[HSE06] wakefieldite (YVO4), iridium-for-vanadium substitution (Ir(V)), with 25% iridium: computed max. energy gap near EF = 1.939 eV, computed energy gap between occupied and unoccupied states = 1.939 eV [expt.: undoped YVO4 (I41/amd): band gap = 3.7 eV (phosphor host, Eu activated)]
[r2SCAN] Hf3RhCo2 in Cmmm, (100) surface, 4.5 Å film: vacuum work function = 3.8 eV
[HSE06] Ba4GeP in Fddd, neutral Ge vacancy, 24-atom cell, from the pure elements (remark: doubtful: it includes the strain energy of another functional's geometry): E_form = 2.3 eV
[HSE06] Al2CO in P-4m2, no. 115, neutral carbon vacancy (VC), 32-site supercell, all Δμ = 0 relative to the elemental phases (remark: doubtful: it includes the strain energy of another functional's geometry): E_form = 2.8 eV
[rVV10] Sn3Ge3Se2Te4 in P1, no. 1, neutral hydrogen interstitial (H(i)), 24 atoms per supercell: computed energy gap between occupied and unoccupied states = 0.000 eV
[PBEsol] La3Ni2IrZn3 in P-6: average volume per atom = 19 Å^3/atom
[r2SCAN] W2SiC in Pmm2: bulk modulus K = 261 GPa
[HSE06] ordered Hg0.4Zn0.6Te in Cm, no. 8, (010) slab, thickness t = 8.8 Å: electron affinity = 3.6 eV
[PET-MAD-S 1.6 (machine-learned potential)] PbSnSSe in P2/m, neutral Se-on-Sn antisite (next to 4 S and 2 Se), 32-atom cell, from the pure elements: E_form = 2.2 eV
[N12] Ba2ScN4 in I4/mmm: computed band gap Eg = 0.0 eV
[r2SCAN+rVV10] MnAu2Ga in Pmmm, neutral Au vacancy (site 2 of 2), 32-atom cell, from the pure elements (remark: doubtful: it includes the strain energy of another functional's geometry): E_form = 0.4 eV
[vdW-DF3-opt2] VPdNi4 in F-43m, no. 216, gold-for-palladium substitution (Au(Pd)), 1 in every 4 substituted: substitution energy E_sub = 0.3 eV